Calculated properties

DFT-PBEsol gives Ba2ZrSnO6 [P4/mmm] an electron effective mass of 0.40 m_e.
GLLB-SC predicts that Sb2S3 [R-3c] (at 1.5 GPa) (remark: doubtful) has an electron effective mass of 0.31 m_e.
DFT-r2SCAN predicts that Rb3K2LiAs2 [R-3m] (on the lattice of Rb3K2LiSb2) has an electron effective mass of 0.15 m_e.
DFT (LDA) predicts that CuAuAl2Se4 [I-4] (at 2 GPa) has an electron effective mass of 0.08 m_e.
HSE06+D3 gives dry ice (CO2) (at 3 GPa) an electron effective mass of 0.72 m_e.
r2SCAN+rVV10 gives WSe2 [P-6m2] (at 1.5 GPa) an electron effective mass of 0.49 m_e.
DFT (LDA) predicts that C5FeO5 [C2/c] (at 4 GPa) has an electron effective mass of 4.32 m_e.
rVV10 predicts that C9H7P3 [P-1] has an electron effective mass of 1.58 m_e.
DFT-r2SCAN gives MgGa2Se4 [P-42m] an electron effective mass of 0.18 m_e.
HLE16 predicts that Li3AgI4 [Pc] has an electron effective mass of 0.60 m_e.
DFT-HSE06 predicts that CdZnTiSe4 [I-4] (remark: doubtful) has an electron effective mass of 0.64 m_e.
DFT-PBEsol predicts that SrGaTaO5 [C2/c] has an electron effective mass of 0.66 m_e.